First-principles data

Q: What does hybrid DFT (HSE06) give for Cu on Hf's site in monoclinic HfO2 in P21/c (charge -1, spin 1, about C1 symmetry, nucleus: Hf with 7 O at 2.04 to 2.24 Å, 3.08 Å from the atom with the most spin) (remark: hardly checked against measurements for such a metal; the ground state is unsure; the isotropic part lacks core polarization)?
A: The ¹⁷⁷Hf isotropic hyperfine parameter a_iso is -5.65 MHz and the axial hyperfine constant b of hafnium-177 with A∥ = a + 2b is 0.30 MHz.